PBE+D3(BJ) gives AsGaLa (I-4m2) (-3% biaxial strain parallel to (100)) an atomic volume of 22.9 Å³ per atom.

PBE+D3(BJ) gives O8SiSnZn4 (F-43m) an atomic volume of 10.8 Å³ per atom.

DFT-PBEsol predicts that AlSbO4 (P3221) has an atomic volume of 15.3 Å³ per atom.

PET-MAD-S 1.6 (machine-learned potential) gives Hf5N6Zr (P2/m) (uniaxial strain ε = -0.5% along [010]) an atomic volume of 11.7 Å³ per atom.